HgGe2O5 (space group P-1)
functional: r2SCAN
energy of formation: -1.45 eV/atom

MnVBaP₂ (space group I-4m2, No. 119)
functional: PBEsol
remark: doubtful
net moment: 0.25 μB/atom